First-principles data

r²SCAN with HSE06's shift run on amorphous Sb36Te34Se30 (remark: a learned potential made the glass; this method failed a lab check: Tauc gap, between like materials) finished: calculated Tauc gap = 0.870 eV
r²SCAN with HSE06's shift run on amorphous silicon aluminum zirconium oxide (Si₀.₅₈Al₀.₃₁Zr₀.₁₁O₁.₈₄₅) (remark: a learned potential made the glass) finished: calculated Tauc gap = 5.60 eV, refractive index at a wavelength of 633 nm = 1.602
r²SCAN with HSE06's shift run on amorphous Se-Si (45 at.% Si, balance Se) (remark: a learned potential made the glass; this method failed a lab check: Tauc gap, between like materials) finished: calculated Tauc gap = 2.23 eV
r²SCAN with HSE06's shift run on amorphous Hf46Al44La5Si5 oxide (remark: a learned potential made the glass) finished: calculated Tauc gap = 5.79 eV, refractive index at a wavelength of 633 nm = 1.908
r²SCAN with HSE06's shift run on Si0.61Ba0.25Al0.14OxNy glass (N/(N+O) = 0.36) (remark: a learned potential made the glass) finished: calculated Tauc gap = 4.77 eV, refractive index at a wavelength of 633 nm = 1.767
r²SCAN with HSE06's shift run on amorphous Te-Sb-Ge (36 at.% Sb and 19 at.% Ge, balance Te) (remark: a learned potential made the glass; this method failed a lab check: Tauc gap, between like materials) finished: calculated Tauc gap = 0.428 eV
r²SCAN with HSE06's shift run on amorphous Te-Ga-Si (30 at.% Ga and 11 at.% Si, balance Te) (remark: a learned potential made the glass; this method failed a lab check: Tauc gap, between like materials) finished: calculated Tauc gap = 1.15 eV
r²SCAN with HSE06's shift run on amorphous indium tin tungsten oxide (In₀.₄Sn₀.₄W₀.₂O₂) (remark: a learned potential made the glass) finished: calculated Tauc gap = 3.30 eV, refractive index at a wavelength of 633 nm = 2.062
r²SCAN with HSE06's shift run on amorphous hafnium zinc tellurium oxide (Hf₀.₂₈Zn₀.₁₄Te₀.₅₈O₁.₈₆) (remark: a learned potential made the glass) finished: calculated Tauc gap = 3.90 eV, refractive index at a wavelength of 633 nm = 2.052
r²SCAN with HSE06's shift run on amorphous Ta36Zr33Hf31 oxide (remark: a learned potential made the glass) finished: calculated Tauc gap = 4.84 eV, refractive index at a wavelength of 633 nm = 2.133
r²SCAN with HSE06's shift run on amorphous Zr69Nb31 oxide (remark: a learned potential made the glass) finished: calculated Tauc gap = 4.30 eV, refractive index at a wavelength of 633 nm = 2.226
r²SCAN with HSE06's shift run on amorphous Ge39Te39S22 (remark: a learned potential made the glass; this method failed a lab check: Tauc gap, between like materials) finished: calculated Tauc gap = 0.621 eV